According to PBE+D3(BJ), HfSnS₄ in P3m1 ((0001)-plane biaxial strain: +2%) has an out-of-plane strain ε_⊥ for the (0001) orientation of -1.226 %.

At the revPBE level, hexagonal diamond Si in P63/mmc (-2.25% biaxial strain in the (0001) plane) shows a calculated minimum vertical band gap of 1.400 eV. Measurements on unstrained Si (phase not stated) find a smallest direct gap of 3.4 eV (4.2 K, at Γ point).

At the MS2 level, ordered In₀.₅Al₀.₅N in R3m shows a calculated energy gap of 0.80 eV. As measured, In0.5Al0.5N (alloy, wurtzite, P63mc) has an optical gap of 2.56 eV (film, sputtered on sapphire, degenerate n-type 10^20-10^21 cm-3, Burstein-Moss shifted).

According to PBE+D3(BJ), Bi₃InS₃Se₃ in R3m (+2% (001) biaxial strain, out-of-plane dimension fixed) has a mean nearest-neighbour (NN) spacing of 2.809 Å, a minimum first-shell distance around Bi of 2.753 Å and a longest Bi bond length in the first coordination shell of 3.086 Å.

According to optB88-vdW, rock-salt yttrium monosulfide has a K_0 of 100 GPa. In experiments on it, the bulk modulus is 93 GPa.

At the DFT-LDA level, Li₂HfO₃ (lithium hafnate) in C2/m ((001)-plane biaxial strain: +3%) (remark: without LO-TO splitting) shows a top zone-centre optical mode of 640 1/cm.

At the DFT-LDA level, MnSnO3 in R3c shows a calculated energy gap of 0.00 eV.

At the PW91 level, Fe₂Co₇Ni in P3m1 ((0001)-plane biaxial strain: +4.5%) shows a calculated energy gap of 0.00 eV.

According to DFT (PBE), Ti₂TaNbB₈ in Pmmm has an electronic density of states near the Fermi level (within about 0.4 eV) of 0.249 states/eV per atom.

According to rigid-ion Morse (force field), MgSiO3 in Imm2 (started as Imm2) has a softest optical mode frequency at q = 0 (negative if unstable) of -107.9 1/cm.

According to DFT (PBEsol), Lu₂AsPO₈ in I4̄m2 ((100)-plane biaxial strain: -0.8%) has an E(ε) − E(0) of 2.110 meV/atom and an average in-plane stress (σ_xx + σ_yy)/2 (tensile > 0) of -3.265 GPa.

At the PET-OMat-S (machine-learned potential) level, ordered Ga₀.₅Al₀.₅P in R3m shows a formation energy of -0.52 eV/atom.

At the PET-OMat-S (machine-learned potential) level, a two-dimensional structure of ordered In₀.₅Ga₀.₅S shows a mean 2D Young's modulus of 58.15 N/m.

According to DFT-LDA, Ga₂Al₃BN₆ in Cm has a calculated energy gap of 3.17 eV.

At the DFT (PBE) level, Zr4Ti2NbMoSi8 in Cm (-1.6% uniaxial strain along [010]) shows an average volume per atom of 16.2 Å³/atom.

According to DFT (PBE), BaZrO₂I₂ in P4mm has a calculated minimum vertical band gap of 1.850 eV.